Calculated properties

According to PBEsol, Ca$_4$Au$_4$AsP$_3$ (Imm2, orthorhombic) has a mean nearest-neighbour (NN) distance of phosphorus for a coordination number of 3 of 2.447 Å. At the r2SCAN+rVV10 level, B3P2N (Cmcm) shows a mean nearest-neighbour (NN) distance of phosphorus for a coordination number of 3 of 1.865 Å. At the r2SCAN level, La4Zn4AsP3 (Imm2) shows a mean nearest-neighbour (NN) distance of phosphorus for a coordination number of 3 of 2.352 Å. At the rVV10 level, Ca2Ge4AsP3 (Pm) shows a mean nearest-neighbour (NN) distance of phosphorus for a coordination number of 3 of 2.555 Å and a mean nearest-neighbour (NN) distance of arsenic for a coordination number of 3 of 2.620 Å. According to r2SCAN+D3(BJ), Ge$_4$AsP$_3$Se$_4$ (P1, triclinic) has a mean nearest-neighbour (NN) distance of phosphorus for a coordination number of 3 of 2.342 Å. At the r2SCAN+D3(BJ) level, AsBi$_4$P (Cm, monoclinic) shows a mean nearest-neighbour (NN) distance of phosphorus for a coordination number of 3 of 2.692 Å and a mean nearest-neighbour (NN) distance of bismuth for a coordination number of 3 of 2.879 Å. According to r2SCAN+rVV10, B$_3$PN$_2$ (Cmcm, orthorhombic) has a mean nearest-neighbour (NN) distance of phosphorus for a coordination number of 3 of 1.820 Å.